- V2MoWPd8 in I4/mmm, #139: SevenNet-l3i5 (machine-learned potential) formation energy from the elements -0.16 eV per atom
- YScCu2Ga2 in P-3m1, #164: PET-MAD-S 1.6 (machine-learned potential) formation energy from the elements -0.58 eV per atom
- OsTlOCl4 in C2/m, #12: mBEEF (remark: doubtful: it includes the strain energy of another functional's geometry) formation energy from the elements -0.79 eV per atom
- LiCeSn2 in Cmcm, #63: PET-OMat-S (machine-learned potential) formation energy from the elements -0.51 eV per atom
- Rb2PdBr3I in Amm2, #38: HSE06 formation energy from the elements -1.36 eV per atom
- Sc5SiSe2S2 in C2/m: LDA formation energy from the elements -1.80 eV per atom
- ScTiN in Pnma, #62: r2SCAN formation energy from the elements -1.38 eV per atom
- SrLaSi4 in I-4m2, #119: r2SCAN+SOC (remark: doubtful: it includes the strain energy of another functional's geometry) formation energy from the elements -0.58 eV per atom
- BaAu2SiS2Se2 in P21212: HSE06 formation energy from the elements -0.91 eV per atom
- GaAlAsSb in Cm: PET-MAD-S 1.6 (machine-learned potential) formation energy from the elements 0.04 eV per atom
- Zr2VSe6 in R-3, #148: BEEF-vdW (remark: doubtful: it includes the strain energy of another functional's geometry) formation energy from the elements -1.05 eV per atom
- Al5In2GaSb4As4 in P1, #1: r2SCAN formation energy from the elements -0.19 eV per atom
- RbK2OsO4 in I-4m2, #119: MACE-MPA-0+D3(BJ) (machine-learned potential) formation energy from the elements -1.57 eV per atom
- LaAlO3 in Imma, #74: PBEsol formation energy from the elements -3.40 eV per atom; vs lab value: LaAlO3 (perovskite, R-3c): formation enthalpy = -1801.6 kJ/mol (298 K)
- Au6GeBi2 in P-3m1: HSE06 (remark: doubtful: it includes the strain energy of another functional's geometry) formation energy from the elements 0.08 eV per atom
- In4Sb3P in P-43m, #215: MACE-MPA-0 (machine-learned potential) formation energy from the elements -0.13 eV per atom